Computed values

According to GGA-PBEsol, orthorhombic FeCo2Sn3 [Pmma] has a density of states within about 0.4 eV of the Fermi level of 0.925 states/eV per atom, a spin polarisation near the Fermi level of -26.48 % and a largest spin moment on one atom of 1.706 μB. At the PET-OMAD-S (machine-learned potential) level, the (11-20) surface of GaBP2 [P3m1] (7.0 Å film) shows a surface energy of 0.73 J/m2. According to DFT-LDA, the point defect Pb_{In} (site 2 of 4) in monoclinic In2GaSb3 [Pm] (dopant: Pb, 25%) has a theoretical gap between filled and empty levels of 0.000 eV. At the PET-OMat-S (machine-learned potential) level, Hf3Si3N8 [Pm] shows an energy of formation of -1.22 eV/atom. According to HSE06@PBE, w-boron nitride has a theoretical band gap of 6.57 eV. Experimentally, BN (hexagonal, P63/mmc) has a band gap of 5.97 eV (single crystal). According to GGA-PBE, the point defect F_{O} in cubic CaRh2O4 [Fd-3m] (dopant: F, 6.25%) has a net spin moment of the cell of 1 μB and a largest spin moment on one atom of 0.241 μB. At the GGA-PBEsol level, cubic Si7Ge [P-43m] shows a volume of 20.4 Å³/atom. According to GGA-PBEsol, the point defect N_{O} in cubic CaPd3O4 [Pm-3n] (1/16 substitution) has a substitution energy of 2.75 eV.